Computed values

rMS-RPBEl predicts that FeCu4S4 (I-42m) has a magnetic moment per atom of 0.44 μ_B/atom.
PET-OMAD-S (machine-learned potential) gives Ir3Zn (I4/mmm) a Voigt–Reuss–Hill shear modulus of 155.7 GPa, an E_VRH of 401.1 GPa, an elastic stiffness c11 of 451.6 GPa, an elastic stiffness c12 of 250.7 GPa, an elastic stiffness c13 of 241.6 GPa and an elastic stiffness c33 of 469.3 GPa.
r2SCAN-L gives Ba2Ag3HgGa6 (P-6m2) (remark: doubtful: it includes the strain energy of another functional's geometry) a formation energy per atom of -0.23 eV per atom.
PBEsol gives an aluminum atom occupying a zinc lattice site (next to 4 S) in ordered Mg0.5Zn0.5S0.75Se0.25 (R3m) (1/8 substitution) a substitution energy E_sub of 0.84 eV.
PBEsol gives neutral selenium on the sulfur site (site 2 of 5) in ordered ZnS0.625Se0.125Te0.25 (P3m1) (pure-element reservoirs, 48-atom supercell) a defect formation energy of 0.23 eV.
PBEsol predicts that Bi substituting for Fe in B2 CoFe (Pm-3m) (1 in 16) has an electronic DOS in a window of about ±0.4 eV centered on the Fermi energy of 0.917 states/eV per atom, a spin polarization P close to the Fermi level of -62.76 %, a total magnetization of the cell of 67.46 μB and a maximum site-projected spin moment of 2.741 μB.
PET-OMat-S (machine-learned potential) predicts that a neutral aluminum monovacancy (site 4 of 7) in Al7P4As3 (Cm) (pure-element reservoirs, 42-atom supercell) has a defect formation energy of 5.19 eV.
HSE06 predicts that neutral tin on the zirconium site in a sheet of ZrSnS4 (36-atom supercell) has a conduction band minimum below the vacuum level of 5.33 eV.
r2SCAN+rVV10 predicts that a lead atom occupying an aluminum lattice site (site 1 of 2) in GaAl4N2P3 (I-4m2) (1/20 substitution) has a total magnetization of the cell of 0.926 μB and a maximum site-projected spin moment of 0.154 μB.
HSE03 predicts that SrMgZn(001) surface (P4/nmm) (film thickness 8.0 Å) (remark: doubtful: it includes the strain energy of another functional's geometry) has a γ_surf of 0.37 J m⁻².
HSE06 predicts that the (001) surface of PtBiS (P213) (12.6 Å film) (remark: doubtful) has a conduction band minimum below the vacuum level of 4.60 eV.
r2SCAN+SOC predicts that Ca substituting for Mg in Sr3Mg2Cu2As4 (P-3m1) (1 in 8) (remark: doubtful: it includes the strain energy of another functional's geometry) has a substitution energy E_sub of -0.06 eV.
PET-OMat-S (machine-learned potential) gives CsCl-type VRu(110) surface (film thickness 6.3 Å) a γ_surf of 2.25 J m⁻².
HSE06 predicts that MgZrSe2(11-20) surface (P63/mmc) (film thickness 9.3 Å) has a valence band maximum below the vacuum level of 3.62 eV.
optB88-vdW predicts that LaIrZn (Pnma) (remark: doubtful: it includes the strain energy of another functional's geometry) has a formation energy per atom of -0.60 eV per atom.
r²SCAN gives Mn substituting for W in hexagonal WO3 (P6/mmm) (1 in 6) (remark: doubtful) a substitution energy E_sub of 6.26 eV.
LDA gives ordered PbS0.2Se0.6Te0.2(010) surface (Cm) (film thickness 8.7 Å) (remark: doubtful: it includes the strain energy of another functional's geometry) a γ_surf of 0.44 J m⁻².
PBEsol predicts that Ru2CoNi3(11-20) surface (P3m1) (film thickness 5.2 Å) has a magnetic moment per atom of 0.55 μ_B/atom.
LDA predicts that the (110) surface of Cu4Zn4Al (I4/mmm) (11.0 Å film) (remark: doubtful) has an electronic DOS in a window of about ±0.2 eV centered on the Fermi energy of 0.265 states/eV per atom.
vdW-DF2 predicts that a neutral silver monovacancy in Mg4Pt2Ag (R-3m) (pure-element reservoirs, 28-atom supercell) (remark: doubtful: it includes the strain energy of another functional's geometry) has a defect formation energy of 0.03 eV.
HSE06 gives Hg substituting for Ga in CdGaSbS (R3m) (1 in 7) a calculated maximum gap around the Fermi energy of 0.476 eV and a calculated gap between the highest occupied and lowest unoccupied levels of 0.000 eV.
PET-OMat-S (machine-learned potential) predicts that a nickel atom occupying a copper lattice site (site 3 of 4) in Rh2PdCu9 (P4/mmm) (1/36 substitution) has a substitution energy E_sub of 0.18 eV.
r²SCAN gives HfTi3Cr2Ir2 (I4mm) a transverse sound velocity vt of the polycrystalline aggregate of 2.785 km/s and a θD from elastic constants of 377.6 K.
r2SCAN+D3(BJ)-ATM gives neutral lithium at an interstitial site in Cs3H2F (P-3m1) (pure-element reservoirs, 24-atom supercell) a defect formation energy of 1.08 eV.
r²SCAN predicts that a rhenium atom occupying a manganese lattice site in MnAl (Pm-3m) (1/16 substitution) has an electronic DOS in a window of about ±0.4 eV centered on the Fermi energy of 0.503 states/eV per atom, a spin polarization P close to the Fermi level of -38.08 %, a total magnetization of the cell of 49.01 μB and a maximum site-projected spin moment of 3.505 μB.
PBEsol predicts that Nb2Mo(001) surface (I4/mmm) (film thickness 4.9 Å) has a work function φ of 3.66 eV.
r²SCAN predicts that the (10-10) surface of CaTaN2 (R-3m) (5.4 Å film) has a calculated electronic band gap of 0.00 eV.
PBEsol predicts that a zinc atom occupying a manganese lattice site (next to 8 Mn) in Mn3Si (Fm-3m) (1/24 substitution) has an electronic DOS in a window of about ±0.4 eV centered on the Fermi energy of 1.053 states/eV per atom, a spin polarization P close to the Fermi level of 19.82 %, a total magnetization of the cell of 19.82 μB and a maximum site-projected spin moment of 2.020 μB.
MACE-MPA-0 (machine-learned potential) predicts that Ti2VMoC4 (R3m) has a formation energy per atom of -0.53 eV per atom.
r²SCAN predicts that a neutral oxygen monovacancy (site 3 of 9) in anhydrous phase B-type Mg14Ge5O24 (86-atom supercell) (remark: doubtful: the result may have an error that comes from the set-up or the analysis) has an average outward movement of the atoms coordinating the defect site of -0.192 angstrom.
r2SCAN+D3(BJ) predicts that LaSAt (R-3m) has a cell parameter a of 4.734 angstrom and a lattice constant c of 33.84 angstrom.
r2SCAN+SOC gives Ca2AuGa(010) surface (Amm2) (film thickness 8.2 Å) a calculated electronic band gap of 0.00 eV.